First-principles data

Formula & Space group & Case & Method & Remark & Result \\
\hline
Au2Pd & I4/mmm, tetragonal & - & WC & doubtful: it includes the strain energy of another functional's geometry & formation enthalpy -0.05 eV atom⁻¹ \\
B1 ZrC (001) surface & - & 14.1 Å thick layer & PBE & - & N(E) within ~0.2 eV of E_F 0.135 states/eV per atom \\
Cd3ZnO4 & P-43m, cubic & neutral zinc vacancy (V_Zn), cell size N_atoms = 32 & PBE+D3(BJ) & doubtful: the moment doesn't fit the electron count, so bands are partly filled on this k-mesh & calculated energy of the lowest unoccupied state relative to the highest occupied state 0.000 eV \\
AlN & F-43m & (110) surface, 7.7 Å film & PBEsol & - & surface energy γ 2.43 J m-2 \\
InSc4N5 & R-3m, rhombohedral & - & HSE06 & - & calculated largest energy gap near the Fermi level 1.466 eV; calculated energy of the lowest unoccupied state relative to the highest occupied state 1.466 eV \\
Fe8SeSTe6 & Amm2 & - & PBE & - & mean Se–neighbor distance (4 nearest neighbors) 2.405 Å \\
β-Y2Si2O7 & - & gallium-for-silicon substitution (Ga_Si), x_Ga = 25% & LDA & - & cell spin magnetic moment 0.998 μ_B; maximum local spin moment 0.388 μ_B \\
HfZr2TiO8 & C222 & - & PBE & - & average ε_∞ 4.835 \\